At the vdW-DF2 level, CdSeTe2Zn2 [Cm] (biaxial ε∥ = +1.2%, (010) plane) shows a hole effective mass mh* harmonically averaged over directions of 0.131 m_0. According to r2SCAN+D3(BJ), lanthanum yttrium oxide [P-3m1] (biaxial ε∥ = -0.8%, (0001) plane) has a hole effective mass mh* harmonically averaged over directions of 6.742 m_0. According to GGA-PBE, N8Si5Zr [I-4] (remark: doubtful) has a hole effective mass mh* harmonically averaged over directions of 1.566 m_0. At the DFT-LDA level, InO3Sc [Cc] (remark: doubtful) shows a hole effective mass mh* harmonically averaged over directions of 2.421 m_0. According to optB88-vdW, ordered Mo0.75W0.25S2 [Imm2] has a hole effective mass mh* harmonically averaged over directions of 0.750 m_0, an arithmetic mean of the Voigt and Reuss shear moduli of 37.25 GPa, a modulus of elasticity (Hill average) of 92.12 GPa and a VRH Poisson's ratio of 0.236. According to GFN1-xTB (tight binding), C10GeSi8Sn [R3m] has a hole effective mass mh* harmonically averaged over directions of 1.283 m_0. At the GGA-PBE level, tin dioxide [Fd-3m] (remark: doubtful) shows a hole effective mass mh* harmonically averaged over directions of 2.673 m_0. At the r²SCAN level, GaAlNP [Pmc21] shows a hole effective mass mh* harmonically averaged over directions of 0.482 m_0. According to LDA+U, Ba2O9PbTi3 [P-3m1] (remark: doubtful) has a hole effective mass mh* harmonically averaged over directions of 0.820 m_0. At the vdW-DF-cx level, MgZn5O6 [R3] (+2% biaxial strain in the (0001) plane, other dimensions held) shows a hole effective mass mh* harmonically averaged over directions of 0.565 m_0. At the GGA-PBEsol level, barium hydride fluoride [F-43m] (remark: doubtful) shows a hole effective mass mh* harmonically averaged over directions of 4.211 m_0. According to GGA-PBEsol, GeMgNP [P3m1] has a hole effective mass mh* harmonically averaged over directions of 0.321 m_0. According to PBE+D3, a 2D sheet of gallium selenide has a hole effective mass mh* harmonically averaged over directions of 0.450 m_0. According to GLLB-SC, c-sodium thioantimonate has a hole effective mass mh* harmonically averaged over directions of 1.109 m_0. According to DFT-LDA, Al2AsInSb2 [Imm2] has a hole effective mass mh* harmonically averaged over directions of 0.125 m_0. At the GGA-PBE level, thortveitite-type cadmium pyrovanadate shows a hole effective mass mh* harmonically averaged over directions of 2.056 m_0.